First-principles data

1. H-terminated Si(100)-(2×1) (one H per dimer atom), etch step (*Si)2(*SiH)SiH + NF2(g) → (*Si)2(*SiH)Si• + NHF2(g) (NF2• taking H), 1.18 nm² cell: HSE06-D3(BJ)//r2SCAN+rVV10 with a ωB97M-V cluster correction (remark: not checked against measurements) adsorption energy before reaction (negative if bound) -0.11 eV, reaction energy (from the separated reactants to the separated products) 0.16 eV, reaction energy (from the separated reactants to the adsorbed products, before desorption) 0.00 eV, desorption energy of the gaseous product 0.15 eV
2. alpha-cristobalite SiO₂ (101) surface, single silanol coverage 4.9 /nm², reaction O-Zr(C5H5)(NMe2)2* + O3 → O-Zr(C5H5)(NMe2)(NMeCH2-OOOH)* (oxidant's insertion; following O-H* + ZrCp(NMe2)3 → O-Zr(C5H5)(NMe2)2* + HNMe2; the grafted Zr is bonded to one O of the surface), 1.63 nm² cell: rev-vdW-DF2//r2SCAN+rVV10 (remark: not checked against measurements; an electron probably moves on adsorption; the surface has already gained unpaired spins) adsorption energy before reaction (negative if bound) -0.83 eV